{"compound": "amorphous multicomponent oxide with In, Ga and Zn cations in a mole ratio of 1:3:2", "system": "O atom (bonded to 2 Ga and 1 Zn; 3.14 Å from the defect) at an O vacancy holding two H (charge 0; as two H on metals; the missing O was bonded to 2 In and 1 Ga; nearest metals In at 1.8 Å, Ga at 1.8 Å, In at 2.3 Å, Ga at 3.1 Å and Ga at 3.2 Å)", "method": "LAK on r2SCAN geometries", "remark": "such values missed their lab check; a learned potential made the glass", "C_Q(¹⁷O) [MHz]": 4.49}
{"compound": "amorphous Ga2O3", "system": "O atom (bonded to 3 Ga; 2.39 Å from the defect) at interstitial H (charge -1; as H on metal; nearest metals Ga at 1.6 Å, Ga at 1.9 Å, Ga at 2.8 Å, Ga at 2.9 Å and Ga at 2.9 Å)", "method": "r²SCAN", "remark": "not checked against measurements; a learned potential made the glass; usually not the lowest form at this charge; without the cell's charged background, about 0.2 eV higher per unit of positive charge; with the core hole its sign may differ", "O 1s BE shift (initial state only) vs. mean O BE of the defect-free film [eV]": 0.50, "initial-state O 1s core-level binding energy shift relative to the same atom in the defect-free structure [eV]": -0.25}
{"compound": "wurtzite GaN co-doped with Zn (16.7% of cation sites) and Nb (8.33% of cation sites)", "system": "0 GPa, Ga36Zn8Nb4N48 quasirandom supercell, single configuration, one polar domain", "method": "GGA-PBEsol", "remark": "not checked against measurements", "C11 [GPa]": 301, "C12 [GPa]": 127, "C13 [GPa]": 100, "C33 [GPa]": 322, "C44 [GPa]": 76}
{"compound": "the bcc W(110) / 3.5 C atoms per nm² / bcc W(110) junction", "system": "listed from the bottom up, close-packed rows parallel", "method": "LAK + Landauer transport", "remark": "the same calculation in r2SCAN missed its lab check on sharp joins of pure metals; an idealized interface", "resistance-area product [fΩ m²]": 0.619, "mean electron reflectivity [%]": 30.1, "ballistic Landauer conductance per unit area [×10¹⁵ S/m²]": 0.4866}